DFT results

Calculations on the (010) surface of TiAl2 [Cmmm] (12.2 Å film) with revPBE yield an electron work function of 3.87 eV.
Calculations on the (111) surface plane of NiCu2 intermetallic [Fm-3m, cubic] (film thickness 19.0 Å) with PBE yield an electron work function of 4.98 eV.
Calculations on the (001) surface of tetragonal WSi2 [I4/mmm] (3.9 Å film) with PBEsol yield an electron work function of 4.53 eV. Experimentally, WSi2 (I4/mmm) has a work function of 4.62 eV.
Calculations on the (11-20) surface plane of HfNbN2 (hafnium niobium nitride) [P-6m2, hexagonal] (film thickness 9.1 Å) with PBE yield an electron work function of 3.99 eV.